First-principles data

Formula	Case	Method	²⁷Al nuclear quadrupole coupling constant (NQCC) [MHz]	Asymmetry parameter η	Atomic spin population (Voronoi partitioning) [electrons]	Atomic s spin population ρ$_s$ (PAW sphere) [electrons]	p-orbital spin population in the atom's PAW sphere [electrons]	d-orbital spin population in the atom's PAW sphere [electrons]
wurtzite aluminium nitride	Si-vacancy pair (Si$_{Al}$–Vac$_{N}$), charge -3, spin 1/2, about Cs symmetry, nucleus: Al with 3 N at 1.91 to 1.93 Å and 1 Si at 2.33 Å, 2.33 Å from the atom with the most spin, mean of 2 alike	DFT-HSE06	-7.22	0.56	0.102	0.010	0.018	0.006